DFT results

- Rb2CdThO4 (P2/m): r2SCAN first-neighbor distance r(Th–O) 2.31 Å, first-neighbor distance r(Cd–O) 2.40 Å, first-neighbor distance r(Rb–O) 2.82 Å
- HfZr₂Pd₄Sb₄ (I4̄2m, tetragonal): r2SCAN first-neighbor distance r(Hf–Pd) 2.67 Å, first-neighbor distance r(Pd–Sb) 2.71 Å, first-neighbor distance r(Zr–Pd) 2.71 Å
- NpPu4O10 (I4/m): r2SCAN+U first-neighbor distance r(Pu–O) 2.34 Å, first-neighbor distance r(Np–O) 2.35 Å
- NiC₂N₂H₄S₄ (P2₁/c, monoclinic): r2SCAN+rVV10 first-neighbor distance r(N–H) 1.01 Å, first-neighbor distance r(C–N) 1.31 Å, first-neighbor distance r(C–S) 1.71 Å, first-neighbor distance r(Ni–S) 2.19 Å
- K₂LaPaTe₄ (P2/m, monoclinic): r2SCAN+rVV10 first-neighbor distance r(Pa–Te) 3.16 Å, first-neighbor distance r(La–Te) 3.23 Å, first-neighbor distance r(K–Te) 3.47 Å
- CaEu₃N₂H₂ (Cm, monoclinic): r2SCAN first-neighbor distance r(Ca–N) 2.45 Å, first-neighbor distance r(Eu–N) 2.48 Å, first-neighbor distance r(Ca–H) 2.57 Å
- MgCu₃Zn₃ (P6₃/m, hexagonal): r2SCAN first-neighbor distance r(Cu–Zn) 2.51 Å, first-neighbor distance r(Mg–Cu) 2.65 Å
- SrIn₂Sn₃ (C2/c, monoclinic): r2SCAN nearest-neighbour Sn–Sn distance 3.01 Å, nearest-neighbour In–In distance 3.12 Å, first-neighbor distance r(Sr–Sn) 3.46 Å
- Y10Sb3Te3 (P-62m): r2SCAN+rVV10 first-neighbor distance r(Y–Te) 3.04 Å, first-neighbor distance r(Y–Sb) 3.05 Å, nearest-neighbour Y–Y distance 3.08 Å
- Y₃ScTe₆ (R3̄, rhombohedral): r2SCAN+rVV10 first-neighbor distance r(Sc–Te) 2.88 Å, first-neighbor distance r(Y–Te) 3.02 Å
- C₇H₅ClN₄ (P1̄, triclinic): r2SCAN+rVV10 first-neighbor distance r(C–H) 1.08 Å, first-neighbor distance r(C–N) 1.32 Å, nearest-neighbour N–N distance 1.33 Å, first-neighbor distance r(C–Cl) 1.73 Å
- La₆AsP₂Se₃ (C2/m, monoclinic): r2SCAN+rVV10 first-neighbor distance r(La–P) 2.97 Å, first-neighbor distance r(La–As) 3.01 Å, first-neighbor distance r(La–Se) 3.07 Å
- RbK₂NaH₄ (Cmcm, orthorhombic): r2SCAN first-neighbor distance r(Na–H) 2.20 Å, first-neighbor distance r(K–H) 2.69 Å, first-neighbor distance r(Rb–H) 3.09 Å
- YZn2Si2 (I4/mmm): r2SCAN nearest-neighbour Si–Si distance 2.36 Å, first-neighbor distance r(Zn–Si) 2.51 Å, first-neighbor distance r(Y–Si) 3.07 Å
- V6SnSb (Amm2): r2SCAN nearest-neighbour V–V distance 2.41 Å, first-neighbor distance r(V–Sb) 2.76 Å, first-neighbor distance r(V–Sn) 2.76 Å
- Cm₄Po₃S₄ (C2/m, monoclinic): r2SCAN+rVV10 shortest Cm–S bond length 2.74 Å, nearest-neighbour Po–Po distance 3.01 Å, shortest Cm–Po bond length 3.22 Å
- L12 LuPt₃ (Pm3̄m, cubic): r2SCAN first-neighbor distance r(Lu–Pt) 2.87 Å
- RaSr₅O₆ (C2/m, monoclinic): r2SCAN first-neighbor distance r(Sr–O) 2.50 Å, first-neighbor distance r(Ra–O) 2.74 Å
- C12H12O4 (C2/m): r2SCAN+rVV10 first-neighbor distance r(C–H) 1.09 Å, first-neighbor distance r(C–O) 1.22 Å, nearest-neighbour C–C distance 1.47 Å
- Cu₃Ag₂Ga₈ (P2/m, monoclinic): r2SCAN first-neighbor distance r(Cu–Ga) 2.48 Å, first-neighbor distance r(Ag–Ga) 2.60 Å
- Sr₂ZrPd₃Sb₄ (P4̄m2, tetragonal): r2SCAN first-neighbor distance r(Pd–Sb) 2.70 Å, first-neighbor distance r(Zr–Sb) 2.83 Å, first-neighbor distance r(Sr–Pd) 3.48 Å
- Ag₄InSb (F4̄3m, cubic): r2SCAN nearest-neighbour Ag–Ag distance 2.79 Å, first-neighbor distance r(Ag–In) 3.27 Å, first-neighbor distance r(Ag–Sb) 3.27 Å
- Cs2AlHF4 (P4/mmm): r2SCAN first-neighbor distance r(Al–F) 1.79 Å, first-neighbor distance r(Al–H) 1.89 Å, first-neighbor distance r(Cs–F) 3.06 Å
- CsNaAgH₃ (P2₁/m, monoclinic): r2SCAN first-neighbor distance r(Ag–H) 1.70 Å, first-neighbor distance r(Na–H) 2.40 Å, first-neighbor distance r(Cs–H) 2.90 Å